BaSi₄O₉ (C2), at the lattice parameters of PbSi₄O₉ by GW (G0W0 from PBEsol) => theoretical VBM–CBM gap 7.02 eV
HfZr2Zn3Al6 (C2/m) by DFT (PBEsol) => formation energy from the elements -0.47 eV per atom
BiBaO₂I (I4mm) by TASK => theoretical minimum direct energy gap 3.243 eV
YHfNb2Ge2 (P4mm) by HSEsol => DOS near EF (about ±0.2 eV) 0.519 states/eV per atom
In₄NAs₃ (P3m1), 6 GPa by hybrid DFT (HSE06) => atomic volume 23.1 Å³ per atom
BTaO₄ (F4̄3m) by hybrid DFT (HSE06) => lowest optical-branch frequency at the BZ center (negative for an imaginary mode) 40.36 1/cm
Ba₃Sb₂ (P3̄m1), at the lattice parameters of Ba₃Bi₂ by hybrid DFT (HSE06) => theoretical VBM–CBM gap 0.80 eV
Pb3Zn2Se5 (R3m), +2% biaxial strain in the (0001) plane by rVV10 => atomic volume 29.2 Å³ per atom
Al₃In₃Sb₂As₄ (P3m1), (112̄0) plane strained biaxially by -3% by MACE-MPA-0 (machine-learned potential) => atomic volume 27.6 Å³ per atom
MgYAuAg (F-43m) by DFT (PBEsol) => C44 22.85 GPa, ν (Hill average) 0.387, isotropic aggregate VP 3.623 km/s, aggregate shear-wave velocity VS 1.558 km/s, Debye temperature ΘD from the average sound velocity 192.6 K
InCaGe (P3m1) by DFT (PBEsol) => formation energy from the elements -0.42 eV per atom
InZnAu₄La (I4̄m2), at the lattice parameters of SrAu₄ZnIn by DFT (PBEsol) => average distance from each atom to its closest neighbor 2.806 Å, avg. NN distance at the La site (20 neighbors) 3.478 Å
Sr2EuCaMg2 (I4/mmm) by DFT (PBEsol) (remark: not the ground state) => magnetization M 1.23 μB/atom
TlI (Fm3̄m), at the lattice parameters of TlAt by PBEsol+SOC (remark: without LO-TO splitting) => maximum zone-center phonon frequency (no LO-TO splitting) 44 1/cm; vs expt.: unstrained TlI (CsCl type, Pm-3m): zone-centre TO phonon = 52 cm⁻¹
Zr₄CN₃ (Pmmm) by DFT (r2SCAN) => Debye temperature ΘD from the average sound velocity 697.8 K
CuIn (Pmma) by HSE12 => atomic volume 17.5 Å³ per atom
HfSn3O8 (P2/m) by GAM => atomic volume 12.7 Å³ per atom
Cr₂La₂O₃Se₂ (I4/mmm) by LAK (remark: not the ground state) => magnetization M 0.89 μB/atom
Ir₇Ni (Fm3̄m) by mBEEF => magnetization M 0.31 μB/atom
ScYCTe (P3̄m1) by DFT (LDA) => theoretical VBM–CBM gap 0.00 eV
Sr2CdO3 (Immm) by DFT (PBEsol) => lowest optical-branch frequency at the BZ center (negative for an imaginary mode) 62.98 1/cm, average high-frequency dielectric constant 4.632, n_avg (long-wavelength limit, mean over directions) 2.152
Hf₃CO₂ (Immm), (001) plane strained biaxially by -2% by DFT (PBEsol) => lowest optical-branch frequency at the BZ center (negative for an imaginary mode) 90.61 1/cm
NbBS (R3̄m) by rVV10 => atomic volume 14.3 Å³ per atom
MgB₂Se₄ (I4/m) by DFT (r2SCAN) => atomic volume 20.7 Å³ per atom